First-principles data

Task: estimate the r²SCAN result for a Sc-on-Hf substitution next to a H interstitial defect in monoclinic HfO2 in P2_1/c, monoclinic (charge 0, C1 symmetry, atom: the defect's H, with 1 O and 1 Sc as neighbours).
Answer: bond angle O-H-Sc 74 degrees, distance H···O (to the nearest acceptor that the O-H faces) 1.81 Å, distance O···O (to the nearest acceptor that the O-H faces) 2.6 Å and angle O-H···O (to the nearest acceptor that the O-H faces) 135 degrees